Calculations on HfZrVTe$_6$ (space group Cm, No. 8) (ferromagnetic (001) sheets with alternating magnetization) with HSEsol yield a largest spin moment on one atom of 2.048 μB. With DFT-PBEsol, we obtain for CsMnCl3 (space group Pm-3m) (+3% biaxial strain in the (001) plane, other dimensions held) a largest spin moment on one atom of 4.357 μB, a magnetocrystalline anisotropy (positive for an easy axis) of -0.003 meV/atom, a magnetocrystalline anisotropy per volume (positive for an easy axis) of -0.018 MJ/m³, an orbital moment of the most magnetic element of 0.004 μB, an energy relative to the unstrained cell of 10.68 meV/atom and a mean in-plane stress, positive in tension of 2.219 GPa. Calculations on Ti$_3$VO$_8$ (space group Pm, No. 6) with hybrid DFT (HSE06) yield a largest spin moment on one atom of 0.969 μB. With DFT-PBEsol, we obtain for Fe (space group Fm-3m) (+0.5% uniaxial strain along [111]) (remark: doubtful) a largest spin moment on one atom of 0.422 μB. In experiments on unstrained Fe (γ (fcc)), the ordered moment is 0.7 μB (for Fe, precipitates in fcc copper, 1.5-4.6 K, neutron diffraction). With r2SCAN+rVV10, we obtain for Tl2MnSiS4 (space group I-42m) a largest spin moment on one atom of 4.369 μB. Calculations on Eu$_3$SnZnTe$_5$ (space group R3m, No. 160) (+1.5% equibiaxial strain in (0001)) with hybrid DFT (HSE06) yield a largest spin moment on one atom of 6.971 μB. With hybrid DFT (HSE06), we obtain for Ag$_2$CrO$_2$ (space group P-3m1, No. 164) (120° magnetic spiral) a largest spin moment on one atom of 2.757 μB. Calculations on LaCoNb$_2$O$_7$Br (space group P4/mmm, No. 123) with HSEsol yield a largest spin moment on one atom of 2.691 μB. Calculations on CuMoO$_4$ (space group Cmcm, No. 63) with TASK yield a largest spin moment on one atom of 0.690 μB. Calculations on CrSCl (space group P3m1, No. 156) (P = 4 GPa) with HLE17 yield a largest spin moment on one atom of 3.331 μB. Calculations on U3O8 (space group P-62m) with LDA+U yield a largest spin moment on one atom of 0.602 μB. With r2SCAN+rVV10, we obtain for Mn$_2$V$_3$AlS$_8$ (space group R-3m, No. 166) (in the unit cell of Mn$_2$Cr$_3$AlS$_8$) a largest spin moment on one atom of 4.183 μB. Calculations on the rubidium uranium bromide Rb2UBr6 (space group Fm-3m, #225) (+1.5% (001) biaxial strain) with DFT (r2SCAN) yield a largest spin moment on one atom of 2.135 μB, an energy relative to the unstrained cell of 0.738 meV/atom and a mean in-plane stress, positive in tension of 0.229 GPa. Calculations on VS (space group P63mc) (spins parallel) with hybrid DFT (HSE06) yield a largest spin moment on one atom of 2.601 μB. Calculations on MgAg$_2$MnO$_4$ (space group P2/m, No. 10) with PBEsol+SOC yield a largest spin moment on one atom of 2.746 μB and a largest orbital moment on one atom, in size of 0.019 μB. With BEEF-vdW, we obtain for Cs$_2$MnF$_5$ (space group P4/mmm, No. 123) (remark: not the ground state) a largest spin moment on one atom of 3.670 μB, a magnetocrystalline anisotropy (positive for an easy axis) of 0.122 meV/atom, a magnetocrystalline anisotropy per volume (positive for an easy axis) of 0.924 MJ/m³ and an orbital moment of the most magnetic element of -0.030 μB. With DFT (r2SCAN), we obtain for Y$_2$MnZrS$_6$ (space group R3, No. 146) (+1.6% equibiaxial strain in (10-10)) a largest spin moment on one atom of 4.426 μB, an energy relative to the unstrained cell of 3.553 meV/atom and a mean in-plane stress, positive in tension of 1.574 GPa. With LDA+U+SOC, we obtain for GdCdAsO (space group P4/nmm) (on the lattice of GdZnAsO) a largest spin moment on one atom of 6.813 μB and a largest orbital moment on one atom, in size of 0.014 μB. Calculations on CrIBr2 (space group C2) (spins alternating (001) planes) with HSE12 yield a largest spin moment on one atom of 3.113 μB. Calculations on TiFe$_2$Ge (space group Fm-3m, No. 225) (in the unit cell of HfFe$_2$Ge) with TASK (remark: doubtful) yield a largest spin moment on one atom of 2.699 μB. Calculations on FeSbO$_4$ (space group I4$_1$md, No. 109) with hybrid DFT (HSE06) (remark: doubtful: a missing or small moment may come from starting with too little spin, or none) yield a largest spin moment on one atom of 2.859 μB. Calculations on monoclinic FeNbO$_4$ (space group P2/c, No. 13) (ε$_{biax}$ = +2% in the (001) plane, all other strains zero) with DFT-PBEsol yield a largest spin moment on one atom of 3.973 μB, an energy relative to the unstrained cell of 10.17 meV/atom and a mean in-plane stress, positive in tension of 7.653 GPa. Calculations on Li$_2$InNiF$_8$ (space group Cmmm, No. 65) with TASK yield a largest spin moment on one atom of 2.211 μB. With MGGAC, we obtain for BaMnAs$_2$O$_8$ (space group C2/m, No. 12) a largest spin moment on one atom of 2.794 μB. With PBEsol+U, we obtain for SnB2VO6 (space group R-3) a largest spin moment on one atom of 1.032 μB. Calculations on NaMn$_3$O$_6$ (space group C2/m, No. 12) with DFT-PBEsol yield a largest spin moment on one atom of 2.513 μB. With v2-sregTM, we obtain for MnMo$_7$ (space group P4/mmm, No. 123) (+1.6% equibiaxial strain in (100)) (remark: doubtful: the run may have ended in a false, metastable or unconverged electronic or spin state) a largest spin moment on one atom of 2.419 μB. Calculations on TaCoNiGa (space group F-43m, No. 216) (in the unit cell of TaCoNiAl) with DFT (r2SCAN) yield a largest spin moment on one atom of 1.299 μB. Calculations on ErPO4 (space group I41/amd) with hybrid DFT (HSE06) yield a largest spin moment on one atom of 2.964 μB. Calculations on VPt$_3$Se$_5$Te$_3$ (space group P3m1, No. 156) with hybrid DFT (HSE06) yield a largest spin moment on one atom of 1.991 μB. Calculations on V$_2$FeGaN (space group P4/mmm, No. 123) with hybrid DFT (HSE06) (remark: doubtful) yield a largest spin moment on one atom of 2.824 μB. With DFT-PBEsol, we obtain for MnNiCl$_6$ (space group P-31m, No. 162) a largest spin moment on one atom of 2.723 μB.